Simulation summary

Li2Mg2InGaO6 in C2 | RPA@r²SCAN | enthalpy of mixing ΔH_mix from the Imm2 end members LiMgInO₃ and LiMgGaO₃: 9.746 meV per atom